Computed values

Nb2 O5 (space group No. 12), ε_[100] = +1.6%, uniaxial by SOGGA11 (remark: doubtful: it relaxed to a cell whose proportions differ from the given one's by over 8%) → energy relative to the unstrained cell 0.300 meV/atom, uniaxial stress, positive in tension 0.719 GPa
orthorhombic KNbO3, under biaxial strain of +1.6% in the (010) plane, other dimensions fixed by optB88-vdW → energy relative to the unstrained cell 6.955 meV/atom, mean in-plane stress, positive in tension 5.006 GPa
Sc4HfTiIn6 (space group I4/mmm), +1.5% biaxial strain in the (001) plane by PET-OMat-S (machine-learned potential) → energy relative to the unstrained cell 2.494 meV/atom, mean in-plane stress, positive in tension 1.166 GPa
As1 In4 P1 Sb2 (space group No. 25), +1% (001) biaxial strain by PET-OMat-S+D3(BJ) (machine-learned potential) → energy relative to the unstrained cell 1.119 meV/atom, mean in-plane stress, positive in tension 0.567 GPa
K1 N3 (space group No. 166), shear strain of +2.25% between the [1-100] and [11-20] directions by r²SCAN+D3(BJ)-ATM → energy relative to the unstrained cell 0.146 meV/atom, shear stress 0.105 GPa
post-perovskite MgGeO3 (space group No. 63), under biaxial strain of +1% in the (100) plane, other dimensions fixed by CHGNet 0.3.0 (machine-learned potential) → energy relative to the unstrained cell 2.072 meV/atom, mean in-plane stress, positive in tension 3.488 GPa
B2 N1 P1 (space group No. 115), +2.4% (110) biaxial strain by DFT-PBEsol → energy relative to the unstrained cell 15.85 meV/atom, mean in-plane stress, positive in tension 12.07 GPa
HfMo2O8 (space group P-3m1), -2.4% biaxial strain in the (0001) plane by vdW-DF → energy relative to the unstrained cell 6.771 meV/atom, mean in-plane stress, positive in tension -2.778 GPa
cinnabar HgTe, under biaxial strain of +2% in the (11-20) plane, other dimensions fixed by DFT-PBEsol → energy relative to the unstrained cell 5.322 meV/atom, mean in-plane stress, positive in tension 1.338 GPa
SnSi3 (space group P-3m1), +4.5% uniaxial strain along [0001] by GFN1-xTB (tight binding) → energy relative to the unstrained cell 18.17 meV/atom, uniaxial stress, positive in tension 5.073 GPa
I1 K1 O6 Sr2 (space group No. 148), +1.5% (11-20) biaxial strain by DFT-r2SCAN (remark: doubtful: the cells may differ in a second way, such as a distortion that only some of them made, so their differences needn't come from the stated change) → energy relative to the unstrained cell 0.995 meV/atom, mean in-plane stress, positive in tension 0.889 GPa
GeSiN2O (space group Cm), +1.5% biaxial strain in the (001) plane, other dimensions held by PET-MAD-S 1.6 (machine-learned potential) → energy relative to the unstrained cell 5.382 meV/atom, mean in-plane stress, positive in tension 4.465 GPa
CuAu-ordered GaAlN2 (space group No. 115), shear strain of +3.38% between the [100] and [001] directions by PBEsol+D3(BJ) → energy relative to the unstrained cell 6.273 meV/atom, shear stress 5.497 GPa
Cd4 Se1 Te5 Zn2 (space group No. 156), +3% (0001) biaxial strain by CHGNet 0.3.0 (machine-learned potential) → energy relative to the unstrained cell 4.131 meV/atom, mean in-plane stress, positive in tension 0.709 GPa
Ba1 Cu2 F2 S2 Sr1 (space group No. 99), shear strain of +2.4% between the [110] and [001] directions by DFT-PBEsol → energy relative to the unstrained cell 1.264 meV/atom, shear stress 0.980 GPa
In4AsSb3 (space group Pmm2), -1% biaxial strain in the (001) plane by DFT-PBEsol → energy relative to the unstrained cell 1.292 meV/atom, mean in-plane stress, positive in tension -0.634 GPa
zinc-blende CdS, under uniaxial strain of +2% in the [001] direction, other dimensions fixed by vdW-DF-cx → energy relative to the unstrained cell 1.899 meV/atom, uniaxial stress, positive in tension 1.368 GPa
orthorhombic AgCNS (space group Pnnm), -3% biaxial strain in the (001) plane by DFT-r2SCAN → energy relative to the unstrained cell 3.654 meV/atom, mean in-plane stress, positive in tension -0.943 GPa
Al1 Ga3 P2 Sb2 (space group No. 160), ε_[11-20] = -1.2%, uniaxial by DFT-PBEsol → energy relative to the unstrained cell 0.867 meV/atom, uniaxial stress, positive in tension -1.052 GPa
beta-PbO, +1% (100) biaxial strain by DFT (LDA) → energy relative to the unstrained cell 1.258 meV/atom, mean in-plane stress, positive in tension 1.079 GPa
2H-SnS2 (space group P-3m1), +4.5% shear strain between [11-20] and [1-100] by r²SCAN+rVV10 → energy relative to the unstrained cell 7.338 meV/atom, shear stress 2.268 GPa
KZrF5 (space group Immm), -0.5% biaxial strain in the (001) plane by SG4 → energy relative to the unstrained cell 0.639 meV/atom, mean in-plane stress, positive in tension -0.508 GPa
Ba1 F1 La1 S2 (space group No. 129), under biaxial strain of +1% in the (100) plane, other dimensions fixed by DFT-r2SCAN → energy relative to the unstrained cell 1.973 meV/atom, mean in-plane stress, positive in tension 1.191 GPa
alpha-Bi2SeO5, +3% (001) biaxial strain by rVV10 → energy relative to the unstrained cell 7.203 meV/atom, mean in-plane stress, positive in tension 2.143 GPa
rock-salt BaO (space group No. 225), +2.4% (001) biaxial strain by DFT-r2SCAN → energy relative to the unstrained cell 10.01 meV/atom, mean in-plane stress, positive in tension 2.946 GPa
hcp Ru (space group P63/mmc), +3% uniaxial strain along [11-20] by GFN1-xTB (tight binding) → energy relative to the unstrained cell 13.60 meV/atom, uniaxial stress, positive in tension 9.223 GPa
F8 Mg1 Y2 (space group No. 12), ε_[010] = +1.5%, uniaxial by DFT (LDA) → energy relative to the unstrained cell 1.662 meV/atom, uniaxial stress, positive in tension 2.876 GPa
Ge1 O8 Zr3 (space group No. 121), +1% (110) biaxial strain by PET-MAD-S 1.6 (machine-learned potential) → energy relative to the unstrained cell 2.614 meV/atom, mean in-plane stress, positive in tension 3.622 GPa
wurtzite BeSe (space group P63mc), +1.5% biaxial strain in the (11-20) plane by GFN1-xTB (tight binding) → energy relative to the unstrained cell 5.000 meV/atom, mean in-plane stress, positive in tension 3.058 GPa
Co1 Mo2 Rh1 (space group No. 47), ε_[001] = +2.4%, uniaxial by PET-MAD-S 1.6 (machine-learned potential) → energy relative to the unstrained cell 7.413 meV/atom, uniaxial stress, positive in tension 7.145 GPa
half-Heusler YPdSb (space group F-43m), -1.2% biaxial strain in the (001) plane by optB86b-vdW → energy relative to the unstrained cell 3.454 meV/atom, mean in-plane stress, positive in tension -1.970 GPa
MnSiO3 (space group R-3), +0.8% biaxial strain in the (0001) plane by MACE-MPA-0 (machine-learned potential) → energy relative to the unstrained cell 1.748 meV/atom, mean in-plane stress, positive in tension 3.497 GPa